DFT results

Formula; Symmetry; Case; Method; Remark; Surface energy [J/m²]
(010)-oriented monoclinic Zr2PtGe surface; P2_1/m; film thickness 3.9 Å; DFT-r2SCAN; -; 1.85
(010)-oriented monoclinic AgCuNiSn surface; P2_1/m; film thickness 4.3 Å; DFT-PBEsol; -; 1.07
MoPd2; Cmcm; (110) surface, 8.3 Å film; DFT-HSE06; doubtful: it includes the strain energy of another functional's geometry; 2.85
(001)-oriented orthorhombic ScNiAl2 surface; Cmcm; film thickness 13.3 Å; r2SCAN+rVV10; -; 2.25
SrTe3; P-421m; (100) surface, 15.5 Å film; DFT-r2SCAN; -; 0.13
(110)-oriented tetragonal Sc2NiAl surface; P4/mmm; film thickness 4.5 Å; HSEsol; doubtful: it includes the strain energy of another functional's geometry; 1.53
orthorhombic lithium aluminum selenide (LiAlSe2); Pna2_1; (010) slab, film thickness 8.3 Å; DFT-HSE06; -; 0.46
(11-20)-oriented rhombohedral LaIrAs2 surface; R-3m; film thickness 6.1 Å; DFT-r2SCAN; -; 1.22
(110)-oriented tetragonal Hf3Cu surface; P4/mmm; film thickness 6.6 Å; r2SCAN+rVV10; -; 2.15
Mn3Si; Fm-3m; (110) surface, 7.9 Å film; MACE-MPA-0 (machine-learned potential); -; 2.14
(11-20)-oriented rhombohedral Cr2ZnC surface; R-3m; film thickness 7.0 Å; MACE-MPA-0 (machine-learned potential); -; 2.31
cubic tin dioxide (SnO2); Fd-3m; (001) slab, film thickness 8.9 Å; DFT-PBEsol; -; 0.95
(0001)-oriented hexagonal Ba3CrN3 surface; P6_3/m; film thickness 5.4 Å; DFT-PBEsol; -; 0.51
MoRh5Ga4; P4/mmm; (110) surface, 8.1 Å film; DFT-PBEsol; -; 1.86
(010)-oriented orthorhombic LiLa2O3H surface; Immm; film thickness 5.6 Å; BLYP+D3; doubtful: it includes the strain energy of another functional's geometry; 1.67
(001)-oriented face-centered cubic rhodium surface; -; film thickness 5.7 Å; MEAM (force field); -; 2.91
(100)-oriented orthorhombic La3Ni2Ge2 surface; Immm; film thickness 6.4 Å; DFT-HSE06; doubtful: it includes the strain energy of another functional's geometry; 1.10
(110)-oriented tetragonal Sc5GeS4 surface; I4/m; film thickness 11.7 Å; DFT-PBEsol; -; 0.98
(11-20)-oriented trigonal Ga4NP2As surface; P3m1; film thickness 7.4 Å; PET-OMat-S (machine-learned potential); -; 0.31
InGaPSb; P3m1; (11-20) surface, 4.2 Å film; DFT-r2SCAN; -; 0.27
Tl2HgBr4; C2/m; (110) surface, 8.4 Å film; AM05; -; 0.13
(0001)-oriented rhombohedral Ni6ZnGa8 surface; R-3; film thickness 9.7 Å; N12; doubtful: it includes the strain energy of another functional's geometry; 1.50
(11-20)-oriented rhombohedral YScAsTe surface; R3m; film thickness 8.0 Å; DFT-PBEsol; -; 1.15
(010)-oriented monoclinic Ge2STe surface; P2_1/m; film thickness 8.0 Å; DFT-r2SCAN; -; 0.20
(11-20)-oriented rhombohedral Sc5C surface; R-3m; film thickness 4.9 Å; MACE-MPA-0 (machine-learned potential); -; 1.35
monoclinic scandium(III) telluride (Sc2Te3); C2/c; (010) slab, film thickness 6.1 Å; DFT-PBEsol; -; 0.45
(11-20)-oriented rhombohedral InAlSe2 surface; R3m; film thickness 5.6 Å; DFT-PBEsol; -; 0.38
(10-10)-oriented hexagonal Pd3Cu surface; P6_3/mmc; film thickness 9.3 Å; MACE-MPA-0 (machine-learned potential); -; 1.35
Cd2Hg2STe3; Cm; (010) surface, 11.2 Å film; DFT-r2SCAN; -; 0.20
Mn2FeSn; F-43m; (110) surface, 4.2 Å film; DFT-r2SCAN; -; 0.98
PtCu4; I4/m; (001) surface, 5.5 Å film; DFT-r2SCAN; -; 1.80
(11-20)-oriented rhombohedral MgAgCl3 surface; R-3; film thickness 6.5 Å; SOGGA; doubtful: it includes the strain energy of another functional's geometry; 0.21